Calculated properties

AlGa₅Sb₆ (P3m1)
functional: PBEsol
density: 5.362 g/cm³
mean distance to the nearest neighbour: 2.644 Å
lattice constant a: 4.308 Å
lattice constant c: 21.31 Å
mean distance from the Sb site to its 4 nearest neighbours: 2.647 Å

Cs3Na3O2Br2 (Fmmm)
functional: PBE
density: 3.601 g/cm³
mean distance to the nearest neighbour: 2.792 Å
lattice constant a: 9.075 Å
lattice constant b: 10.98 Å
lattice constant c: 12.21 Å
mean distance from the Na site to its 2 nearest neighbours: 2.335 Å

B₂HgO₆Pb₂ (R3̄m)
functional: r²SCAN
density: 8.259 g/cm³
mean distance to the nearest neighbour: 1.712 Å
lattice constant a: 5.319 Å
lattice constant c: 18.04 Å
mean distance from the Pb site to its 12 nearest neighbours: 2.822 Å

Al₃O₆Sc (Pm)
functional: PBEsol
density: 2.522 g/cm³
mean distance to the nearest neighbour: 1.756 Å
lattice constant a: 4.755 Å
lattice constant b: 3.088 Å
lattice constant c: 9.950 Å
β of the conventional cell: 90.48 °

ordered Sn₀.₂₅Si₀.₇₅ (Pmma)
functional: PBE
density: 3.552 g/cm³
mean distance to the nearest neighbour: 2.440 Å
lattice constant a: 3.993 Å
lattice constant b: 4.084 Å
lattice constant c: 11.64 Å
mean distance from the Sn site to its 4 nearest neighbours: 2.683 Å

BaHf₂O₆Sr (Fm3̄m)
functional: PBE
density: 7.702 g/cm³
mean distance to the nearest neighbour: 2.264 Å

As₂N₂Nb₃Ta (Cm)
functional: PBEsol
density: 9.608 g/cm³
mean distance to the nearest neighbour: 2.326 Å
lattice constant a: 11.31 Å
lattice constant b: 3.095 Å
lattice constant c: 6.539 Å
β of the conventional cell: 105.8 °

Sb₄ScY (Amm2)
functional: PBE
density: 6.587 g/cm³
mean distance to the nearest neighbour: 3.125 Å
lattice constant a: 4.372 Å
lattice constant b: 4.363 Å
lattice constant c: 16.41 Å
mean distance from the Y site to its 10 nearest neighbours: 3.300 Å

Ag₄Mg₃Sc (P4/mmm), P4/mmm-type order, 50% pairs of dissimilar atoms
functional: PBE
density: 5.997 g/cm³
mean distance to the nearest neighbour: 2.906 Å

GeNbSi₇W₃ (Imm2)
functional: PBEsol
density: 9.137 g/cm³
mean distance to the nearest neighbour: 2.618 Å
lattice constant a: 4.568 Å
lattice constant b: 9.141 Å
lattice constant c: 7.954 Å
mean distance from the Nb site to its 10 nearest neighbours: 2.645 Å

C₂SiV (R3m)
functional: PBE
density: 3.866 g/cm³
mean distance to the nearest neighbour: 1.914 Å
lattice constant a: 3.106 Å
lattice constant c: 15.89 Å
mean distance from the V site to its 4 nearest neighbours: 1.966 Å

Hf₂NO (R3̄m)
functional: PBEsol
density: 13.95 g/cm³
mean distance to the nearest neighbour: 2.234 Å
lattice constant a: 3.208 Å
lattice constant c: 15.51 Å
mean distance from the N site to its 6 nearest neighbours: 2.208 Å

GeIrNi (P6₃/mmc)
functional: PBEsol
density: 13.61 g/cm³
mean distance to the nearest neighbour: 2.479 Å
lattice constant a: 4.164 Å
lattice constant c: 5.257 Å
mean distance from the Ir site to its 11 nearest neighbours: 2.628 Å

In3Na5O4 (Pm)
functional: PBEsol
density: 3.817 g/cm³
mean distance to the nearest neighbour: 2.199 Å
lattice constant a: 6.002 Å
lattice constant b: 6.303 Å
lattice constant c: 6.629 Å
β of the conventional cell: 114.8 °

simple cubic Ge (Pm-3m)
functional: r²SCAN
density: 6.290 g/cm³
mean distance to the nearest neighbour: 2.676 Å
lattice constant a: 2.676 Å
mean distance from the Ge site to its 6 nearest neighbours: 2.676 Å
experiment: Ge (diamond cubic, Fd-3m): density = 5.35 g/cm³ (given as specific gravity)

C₃HfSi₃Sn (P3m1)
functional: rev-vdW-DF2
density: 6.128 g/cm³
mean distance to the nearest neighbour: 2.050 Å
lattice constant a: 3.158 Å
lattice constant c: 26.19 Å
mean distance from the Hf site to its first shell of neighbours: 2.783 Å